Simulation summary

r²SCAN predicts that the (111) Zr₆Ru₇Al₁₆ surface [Fm3̄m] (outermost layer 3 Al, subsurface Ru₄Al₂) has a work function of 4.39 eV.
r2SCAN+rVV10 gives the (011) Na₂YbCdSb₂ surface [Pmc2₁] (outermost layer Na, subsurface Na and Sb) a work function of 2.36 eV.
r²SCAN gives the (001) surface of Ba3Al2Sn2 [Immm] (ending in Ba over Sn) a work function of 1.76 eV.
r²SCAN gives the (101̄1) hexagonal ZrP surface (outermost layer P, subsurface Zr and P) a work function of 4.06 eV.
r²SCAN gives the (201̄) Ca₂Zn₃Ga surface [Cm] (outermost layer CaGa, subsurface Zn) a work function of 2.94 eV.
r²SCAN gives the (101̄1) Y₁₀RhAl₃ surface [P6₃/mmc] (outermost layer Y, subsurface 2 Al) a work function of 3.27 eV.
r²SCAN predicts that the (001) surface of Sc3Cu4Ge4 [Immm] (ending in half a plane of Sc over 2 Cu) has a work function of 3.52 eV.
r²SCAN gives the (100) ScTi₂N surface [Cmmm] (outermost layer ScTi₂N, subsurface ScTi₂N) a work function of 3.74 eV.
r²SCAN predicts that the (001) surface of CaLaZn3 [Cmcm] (ending in CaLaZn3 over CaLaZn3) has a work function of 3.22 eV.
r²SCAN gives the (110) surface of Cu2MgGeSe4 [I-42m] (ending in MgGeSe2 over Se) a work function of 5.25 eV.
r²SCAN predicts that the (21-30) surface of Sm2Mn12P7 [P-6] (ending in Mn over SmP) has a work function of 3.47 eV.
r²SCAN gives the (100) Ti₃Ni₄P₄ surface [Pm] (outermost layer half a layer of Ti, subsurface Ni and 2 P) a work function of 3.26 eV.